First-principles data

Formula	System	Method	Remark	ΔG of reaction (25 °C) [kJ mol⁻¹]
aqueous reaction SiF3(N(CH3)2) + H3PO4 → CH3(NHCH3) + SiF3(OP(O)(OH)2)	undissociated molecules at 1 mol/L in pure water, no explicit solvent	DLPNO-CCSD(T)/CBS//B3LYP-D4 plus ωB97M-V/SMD solvation	checked against only a few measurements	-26.6
formation of CH3(NH2) and SiF4 from HF and SiF3(CH2NH2) in aqueous solution	undissociated molecules at 1 mol/L in pure water, no explicit solvent	DLPNO-CCSD(T)/CBS//B3LYP-D4 plus ωB97M-V/SMD solvation	checked against only a few measurements; the continuum hydrates HF too weakly	-122.9